## V2Pt3Se5Te5 in Cm
r²SCAN+D3(BJ) results
lattice parameter a: 13.31 Å
b: 3.802 Å
cell length c: 13.76 Å
ρ: 8.237 g/cm³
mean nearest-neighbour distance: 2.526 Å
angle β between the conventional lattice vectors a and c: 95.28 °

## stannite Cu2GeHgS4 in I-42m, hafnium replacing copper, site fraction 1/8
r²SCAN results
lattice parameter a: 5.523 Å
cell length c: 10.95 Å
doped-site bond distance d_avg, averaged over the 4 nearest neighbours: 2.416 Å
relative change in volume per atom: 4.809 %

## β-BW in Cmcm, gallium replacing boron, site fraction 1/14
r²SCAN results
lattice parameter a: 3.194 Å
b: 8.514 Å
cell length c: 3.147 Å
doped-site bond distance d_avg, averaged over the 2 nearest neighbours: 2.110 Å
relative change in volume per atom: 3.434 %

## PtZn2Zr in F-43m, silver replacing zinc (next to 4 Pt and 4 Zn), site fraction 1/16
r²SCAN results
lattice parameter a: 6.383 Å
doped-site bond distance d_avg, averaged over the 8 nearest neighbours: 2.807 Å
relative change in volume per atom: 0.720 %

## t-HfO2, tungsten replacing hafnium, 6.25% W doping
HSE06 results
lattice parameter a: 3.571 Å
cell length c: 5.157 Å
doped-site bond distance d_avg, averaged over the 4 nearest neighbours: 2.024 Å
relative change in volume per atom: -0.823 %

## CoFe2 in I4/mmm, manganese replacing cobalt, site fraction 1/9
r²SCAN results
lattice parameter a: 2.839 Å
cell length c: 8.579 Å
doped-site bond distance d_avg, averaged over the 8 nearest neighbours: 2.482 Å
relative change in volume per atom: -0.069 %

## FeNi2Rh in P4/mmm
PBEsol results
lattice parameter a: 3.565 Å
cell length c: 3.638 Å

## Sn2S3Te in P1
r²SCAN+D3(BJ) results
lattice parameter a: 3.750 Å
b: 6.538 Å
cell length c: 13.09 Å